Simulation summary

Q: What does r²SCAN + SOC + Boltzmann transport with a constant relaxation time give for hexagonal MoSn2 in P6_222, no. 180 (cell and coordinates from the r²SCAN meta-GGA) (remark: the same calculation in r2SCAN missed its lab check on Hall coefficients for a constant mean free path; so anisotropic that a polycrystal's value can lie far from the mean)?
A: The ordinary weak-field Hall coefficient at 295 K (negative if electron-like) (field along a) is 13.6 ×10⁻¹⁰ m³/C, the ordinary weak-field Hall coefficient at 295 K (negative if electron-like) (field along c) is -8.89 ×10⁻¹⁰ m³/C and the ordinary weak-field Hall coefficient at 295 K (negative if electron-like) (averaged over directions) is 6.13 ×10⁻¹⁰ m³/C.

Q: What does ωB97X-D3(BJ) give for gaseous SnMe3(OPh)⁻ (doublet, anion of: trimethyl(phenoxo)tin)?
A: The highest Hirshfeld spin population on one methyl ligand is 0.20 and the Hirshfeld spin population on the phenoxo ligand is 0.16.

Q: What does ωB97M(2)//PBE0-D3(BJ) give for the gas-phase reaction Co(acnac)2 → Co(acnac) + acnac (acnac: 4-methylamino-3-penten-2-onato) (remark: not checked against measurements; a ground state's spin is unsure)?
A: The bond dissociation enthalpy at 298 K is 413.5 kJ/mol.

Q: What does TASK on r²SCAN geometries give for the F-43m InAs host with magnesium incorporated at 1.56% of the indium lattice positions (2.8×10²⁰ cm⁻³) (periodic dopant array, charge state q = 0, cell fixed to the undoped r2SCAN+rVV10 lattice, no SOC) (remark: not checked against measurements)?
A: The Fermi level below the valence band edge (undoped host with as many holes in jellium) is 0.119 eV.

Q: What does r²SCAN+rVV10 give for C2H6 on TiN(111) terminated by a complete O layer in the following N positions, with H on one third of the O (coverage 1.08 × 10¹⁴ cm⁻², molecular state) (remark: an idealized termination)?
A: The shortest nonbonded distance from adsorbate H to surface O is 2.46 Å, the largest change in C-H bond length on adsorption is 0.004 Å and the largest change in C-C bond length on adsorption is 0.002 Å.

Q: What does r2SCAN meta-GGA give for an O atom (bonded to 2 In and 1 Ga; 2.62 Å from the defect) at an O vacancy holding one H (charge -1; as H on metal; the missing O was bonded to 1 In and 2 Ga; nearest metals Ga at 1.4 Å, In at 1.9 Å, Ga at 2.1 Å, In at 3.4 Å and Ga at 3.5 Å) in amorphous 1:4:1 indium-gallium-zinc oxide (remark: not checked against measurements; a learned potential made the glass; metals trap two of the electrons, and in HSE06 such forms are almost never as stable as charge +1; without the cell's charged background, about 0.2 eV higher per unit of positive charge; with the core hole its sign may differ)?
A: The initial-state O 1s binding-energy shift (relative to its element's mean in the defect-free film) is -0.54 eV and the initial-state O 1s binding-energy shift (relative to the same atom without the defect) is -0.21 eV.

Q: What does HSE06-D3(BJ)//r²SCAN+rVV10 give for the etch step (*Si)3Si• + Br2(g) → (*Si)3SiBr + Br(g) (the dangling bond taking Br from Br2) on Si(111) surface with each topmost Si atom bonded to one H atom (simulation cell of 1.15 nm²) (remark: not checked against measurements; its electronic state is in doubt)?
A: The desorption energy of the gaseous product is 0.44 eV.

Task: estimate the scalar-relativistic PBE0 result for the germanium–molybdenum neutral-atom pair in isolation (lowest-lying state found, unrestricted orbitals) (remark: unlike r2SCAN's).
Answer: net number of unpaired spins (1.3 Å apart) 2